Calculated properties

Compound; Space group; Case; Functional; Result
Cr₃Ni(001); Cmmm, no. 65; -; the study of adsorption in the RPA (on RPBE's orbitals and structures); RPA energy of CO bound to a single surface atom minus that at its lowest-energy other site 0.15 eV
Pd3InSb2; Cmcm; (110) surface; the study of adsorption in the RPA (on RPBE's orbitals and structures); RPA energy of CO bound to a single surface atom minus that at its lowest-energy other site -0.15 eV
MoRu2; Cmcm; (311) surface, sites: 2; the study of adsorption in the RPA (on RPBE's orbitals and structures); RPA energy of CO bound to a single surface atom minus that at its lowest-energy other site 0.42 eV
TaPd6Cu5; Pmmm; (001) surface, sites: 2; the study of adsorption in the RPA (on RPBE's orbitals and structures); RPA energy of CO bound to a single surface atom minus that at its lowest-energy other site -0.04 eV
L10 GaTi(110); -; -; the study of adsorption in the RPA (on RPBE's orbitals and structures); RPA energy of CO bound to a single surface atom minus that at its lowest-energy other site 0.26 eV
AsZnZr₂(001); Amm2, no. 38; sites: 2; the study of adsorption in the RPA (on RPBE's orbitals and structures); RPA energy of CO bound to a single surface atom minus that at its lowest-energy other site 0.27 eV
Ag₄In(121); I4/m, no. 87; -; the study of adsorption in the RPA (on RPBE's orbitals and structures); RPA energy of CO bound to a single surface atom minus that at its lowest-energy other site -0.22 eV
L12 GaPt₃(111); -; -; the study of adsorption in the RPA (on RPBE's orbitals and structures); "RPA energy of CO bound to a single surface atom minus that at its lowest-energy other site -0.04 eV; RPA site energy difference for adsorbed H (atop minus most favorable other site) 0.21 eV"
B2 GaNi(110); -; -; the study of adsorption in the RPA (on RPBE's orbitals and structures); "RPA energy of CO bound to a single surface atom minus that at its lowest-energy other site -0.27 eV; RPA site energy difference for adsorbed H (atop minus most favorable other site) 0.25 eV"
C₃Ti₂V₂(0001); R-3m, no. 166; sites: 2; the study of adsorption in the RPA (on RPBE's orbitals and structures); RPA energy of CO bound to a single surface atom minus that at its lowest-energy other site 0.42 eV
InLaNi₂(001); Pmma, no. 51; -; the study of adsorption in the RPA (on RPBE's orbitals and structures); RPA energy of CO bound to a single surface atom minus that at its lowest-energy other site 0.00 eV
211 MAX phase AlCTa₂(0001); -; -; the study of adsorption in the RPA (on RPBE's orbitals and structures); RPA energy of CO bound to a single surface atom minus that at its lowest-energy other site 0.67 eV
ZrVGe; P4/nmm; (001) surface, sites: 2; the study of adsorption in the RPA (on RPBE's orbitals and structures); RPA energy of CO bound to a single surface atom minus that at its lowest-energy other site 0.60 eV
MAX-phase CGaTa₂(0001); -; -; the study of adsorption in the RPA (on RPBE's orbitals and structures); RPA energy of CO bound to a single surface atom minus that at its lowest-energy other site 0.65 eV
hcp Ag; P63/mmc; (0001) surface; the study of adsorption in the RPA (on RPBE's orbitals and structures); RPA energy of CO bound to a single surface atom minus that at its lowest-energy other site -0.23 eV
TaNiB2; Pnma; (001) surface; the study of adsorption in the RPA (on RPBE's orbitals and structures); RPA energy of CO bound to a single surface atom minus that at its lowest-energy other site -0.10 eV
AuBe₂Ru(001); P4/mmm, no. 123; -; the study of adsorption in the RPA (on RPBE's orbitals and structures); RPA energy of CO bound to a single surface atom minus that at its lowest-energy other site -0.46 eV
Cu₂Pd₅Sb(001); I4/mmm, no. 139; -; the study of adsorption in the RPA (on RPBE's orbitals and structures); "RPA energy of CO bound to a single surface atom minus that at its lowest-energy other site 0.33 eV; RPA site energy difference for adsorbed H (atop minus most favorable other site) 0.70 eV"
NiPdSi2; Pmc21; (110) surface; the study of adsorption in the RPA (on RPBE's orbitals and structures); RPA energy of CO bound to a single surface atom minus that at its lowest-energy other site -0.37 eV
NdPt₃(111); Pm-3m, no. 221; -; the study of adsorption in the RPA (on RPBE's orbitals and structures); RPA energy of CO bound to a single surface atom minus that at its lowest-energy other site 0.01 eV
Hf2Nb2C3; R-3m; (0001) surface, sites: 2; the study of adsorption in the RPA (on RPBE's orbitals and structures); RPA energy of CO bound to a single surface atom minus that at its lowest-energy other site 0.85 eV
Hf2Mo2C3; C2/m; (31-1) surface; the study of adsorption in the RPA (on RPBE's orbitals and structures); RPA energy of CO bound to a single surface atom minus that at its lowest-energy other site -0.02 eV
NiAlSi; F-43m; (111) surface; the study of adsorption in the RPA (on RPBE's orbitals and structures); RPA energy of CO bound to a single surface atom minus that at its lowest-energy other site -0.41 eV
C₂NiTm(111); Amm2, no. 38; -; the study of adsorption in the RPA (on RPBE's orbitals and structures); RPA energy of CO bound to a single surface atom minus that at its lowest-energy other site 0.09 eV
Ru₃W(0001); P6₃/mmc, no. 194; -; the study of adsorption in the RPA (on RPBE's orbitals and structures); RPA energy of CO bound to a single surface atom minus that at its lowest-energy other site -0.03 eV
Al₂DyNi(130); Cmcm, no. 63; -; the study of adsorption in the RPA (on RPBE's orbitals and structures); RPA energy of CO bound to a single surface atom minus that at its lowest-energy other site 0.02 eV
hexagonal rhodium monoboride(10-12); -; -; the study of adsorption in the RPA (on RPBE's orbitals and structures); RPA energy of CO bound to a single surface atom minus that at its lowest-energy other site -0.35 eV
GeSiZr(131); Cmcm, no. 63; -; the study of adsorption in the RPA (on RPBE's orbitals and structures); RPA energy of CO bound to a single surface atom minus that at its lowest-energy other site -0.27 eV
Ge₂LaNiRu(001); I-4m2, no. 119; -; the study of adsorption in the RPA (on RPBE's orbitals and structures); RPA energy of CO bound to a single surface atom minus that at its lowest-energy other site -0.14 eV